DFT results

With r²SCAN+rVV10, we obtain for B3 N3 Sb2 (01-13) (P321) a surface energy of 1.20 J m⁻².
With r²SCAN+rVV10, we obtain for K1 Nb1 S2 (R3m) a magnetization M of 0.00 μ_B/atom.
With r²SCAN+rVV10, we obtain for GaSb3O6 (P21/c) a rigidity modulus of 29 GPa and a Young modulus of 66 GPa.
With DFT-r2SCAN, we obtain for Ir1 Os1 Sb2 Zr2 (201) (P-4m2) a surface energy of 1.65 J m⁻².
Experiment gives VN (cubic, Fm-3m) a cohesive energy of 6.24 eV per atom (atomization enthalpy at 298 K, thermochemical cycle). Experiment gives VN (face-centred cubic, Fm-3m) a density of 6.13 g/cm³. Calculations on VN (P63/mmc) with DFT-r2SCAN yield a ρ of 6.38 g/cm3, an energy relative to competing phases of 101 meV/atom, an energy of cohesion of 5.98 eV atom⁻¹ and an electronic DOS g(E_F) of 0.31 per eV per atom.
With DFT-r2SCAN, we obtain for C2 Mo1 Ti1 (C2/m) a ΔE_f of -0.50 eV atom⁻¹.
As measured, Bi2Te2Se (R-3m) has a density of 8.08 g/cm³ (kawazulite, calculated from X-ray cell). Calculations on tetradymite-type Bi2Te2Se (R-3m) with r²SCAN+rVV10 yield a ρ of 7.56 g/cm3, an energy relative to competing phases of -12 meV/atom and an energy of cohesion of 2.91 eV atom⁻¹.
With DFT-r2SCAN, we obtain for Ni2BeSi (Fm-3m) a phonon-limited resistivity at room temperature along the most conductive direction (r2SCAN) of 7.90 μΩ cm, a resistivity ratio of the least conductive to the most conductive direction at the r2SCAN level of 1.00, a phonon-limited resistivity at 77 K from the Ziman formula (r2SCAN) of 1.02 μΩ cm, a phonon-limited (1/ρ)(dρ/dT) at room temperature of 0.386 % per K, a r2SCAN Drude scattering time τ at room temperature of 10.6 fs and an unscreened plasma frequency ω_p from the r²SCAN functional of 7.64 eV.
Calculations on Al4 Ga2 O9 (P-3c1) with DFT-r2SCAN yield a ρ of 4.88 g/cm3, an energy relative to competing phases of 14 meV/atom and an energy of cohesion of 5.93 eV atom⁻¹.
Calculations on Au1 Cs1 Te2 Zn1 (Cmme) (temperature: 300) with Boltzmann equation in PET-MAD, on a structure that the potential relaxed and DFT didn't yield a fractional contribution of the wave-like channel to κ_ph at room temperature from the BTE using a machine-learning potential (MLP) of 16.89 %, a four-phonon scattering fraction for heat-carrying phonons at room temperature (BTE, MLIP) of 23.6 %, a phonon mean free path at which the normalized cumulative κ_L reaches 0.5 (BTE with an MLFF, T = 300 K) of 7.2 nm, a κ_lat (a axis, 300 K, MLIP-BTE) of 0.48 W/mK, a bb component of the lattice thermal conductivity tensor at room temperature (BTE with MLIP force constants) of 0.25 W/mK and a MLIP-based BTE lattice thermal conductivity along c at room temperature of 0.56 W/mK.
With AMSET without the carriers' screening of phonons (r²SCAN's bands fitted to HSE06's, with spin-orbit coupling), we obtain for Ge1 Si1 Te3 (P-3) (temperature: 600, bands: hse06, carriers: electrons, doping: 19) a μ_n at 600 K from AMSET of 170 cm²/Vs, a μ_e (AMSET, 600 K, second-best axis) of 181 cm²/Vs, a ratio of POP to total scattering rate for electrons in the pristine crystal at T = 600 K of 86 %, an intrinsic electron–polar-phonon scattering rate at 600 K of 22.2 per ps, an AMSET-calculated mobility at 600 K for an electron concentration of 10¹⁹ cm⁻³ of 99 cm²/Vs and an electrical conductivity at an electron concentration of 10¹⁹ cm⁻³ and 600 K (AMSET) of 159 S/cm.
Calculations on Bi1 Rh1 S1 (P213) (temperature: 300) with r²SCAN+rVV10 yield a lattice contribution to the c-axis thermal conductivity at room temperature from Boltzmann transport theory at the r2SCAN level of 29.63 W/mK.
With DFT-r2SCAN, we obtain for Fe1 Mo8 Ta1 (P4/m) a cell volume per atom of 15.5 Å³ per atom.
Calculations on Be1 F4 Li1 Na1 (I-4) with DFT-r2SCAN yield a rigidity modulus of 19 GPa and a Young modulus of 47 GPa.
With Boltzmann equation in PET-MAD, on a structure that the potential relaxed and DFT didn't, we obtain for Sc3RhO6 (R-3) (temperature: 300) a fractional contribution of the wave-like channel to κ_ph at room temperature from the BTE using a machine-learning potential (MLP) of 3.66 %, a four-phonon scattering fraction for heat-carrying phonons at room temperature (BTE, MLIP) of 2.6 %, a phonon mean free path at which the normalized cumulative κ_L reaches 0.5 (BTE with an MLFF, T = 300 K) of 68.8 nm, a κ_lat (a axis, 300 K, MLIP-BTE) of 16.58 W/mK, a bb component of the lattice thermal conductivity tensor at room temperature (BTE with MLIP force constants) of 16.58 W/mK and a MLIP-based BTE lattice thermal conductivity along c at room temperature of 15.55 W/mK.
With DFT-r2SCAN, we obtain for Co2 O1 Si1 V3 (Fd-3m) a rigidity modulus of 154 GPa and a Young modulus of 384 GPa.
Calculations on Au1 Bi8 Co9 Hf4 Sn2 Zr6 (P-4) (temperature: 300) with derived from AMSET without the carriers' screening of phonons (r²SCAN's bands fitted to HSE06's, with spin-orbit coupling), and from the phonons' Boltzmann equation (r²SCAN) yield a ZT_max (n-type, T = 900 K, κ_ph scaled from 300 K) of 0.92.
Calculations on As2 Be3 Se2 Si1 (Pmc21) with DFT-r2SCAN yield a cell volume per atom of 18.1 Å³ per atom.
With DFT-r2SCAN, we obtain for Be5 Si3 Ti4 (P2/m) a ΔE_f of -0.49 eV atom⁻¹.
Calculations on Al9 Ca5 In6 (R-3m) with DFT-r2SCAN yield a bulk modulus of 46 GPa.
With r²SCAN+rVV10, we obtain for Ba1 S1 Sn1 (P4/nmm) a ΔE_f of -1.28 eV atom⁻¹.
With DFT-r2SCAN, we obtain for MgHfTaN3 (P-6m2) a bulk modulus of 233 GPa.
With DFT-r2SCAN, we obtain for TbScGeSiH2 (Amm2) a cell volume per atom of 14.2 Å³ per atom.
With DFT-r2SCAN, we obtain for Co3 Mn3 Sb4 Te2 (P-3m1) a magnetization M of 0.59 μ_B/atom.